Calculated properties

Q: What does r2SCAN molecular dynamics give for a lattice S atom given an initial recoil energy in tungsten disulphide (2H polytype, bonded to 3 W, 150-atom cell at 0 K, at r2SCAN+rVV10's lattice, kicked about 3° off the line of one of its bonds, away from that neighbour, 98° from pointing at a bonded neighbour, 133° from the c axis, on a line that passes 0.3 Å from the S atom 4.8 Å ahead, one trajectory after a recoil of 9.95 eV)?
A: The kinetic energy of the primary knock-on atom at 40.23 fs is 1.94 eV, the kinetic energy of the primary knock-on atom at 60.65 fs is 0.47 eV, the kinetic energy of the primary knock-on atom at 87.19 fs is 0.45 eV, the kinetic energy of the primary knock-on atom at 134.95 fs is 0.76 eV, the kinetic energy of the primary knock-on atom at 198.59 fs is 0.19 eV and the kinetic energy of the primary knock-on atom at 294.13 fs is 0.02 eV.